RuFe2Ni (P4/mmm) was studied in PBEsol, where its cell volume per atom equals 11.6 Å³/atom.

An ultrathin sheet of Pt₃SeS₅ was studied in PBE, where its formation energy equals -0.38 eV atom⁻¹.

A (001)-oriented surface of AlLiSi (#129) (slab thickness = 6.6 Å) was studied in r2SCAN+D3(BJ) (remark: doubtful: it includes the strain energy of another functional's geometry), where its surface energy equals 0.56 J/m².

A (0001)-oriented surface of 4H-germanium (13.3 Å film with H-terminated surfaces) was studied in PBE, where its ionization potential equals 4.36 eV.

A (110)-oriented surface of Al₂AgCo (#123) (slab thickness = 8.1 Å) was studied in LDA (remark: doubtful), where its largest single-site spin moment (m_max) equals 0.000 μB.

A Cl_Br[0] center in ordered LiCl₀.₅Br₀.₅ (#123) (periodic cell with 32 atoms) was studied in HSE06@PBE, where its theoretical largest eigenvalue gap in the neighborhood of the Fermi level equals 6.556 eV and its theoretical energy separation between the highest filled and lowest empty states equals 6.556 eV.

Within HSE06@PBE, a (100)-oriented surface of ordered Ba₀.₅Sr₀.₅F₂ (#31) (slab thickness = 6.0 Å) is found to have an ionization potential of 8.96 eV.

YAlSc4In2N8 (C2/m) was studied in LDA, where its cell volume per atom equals 11.4 Å³/atom.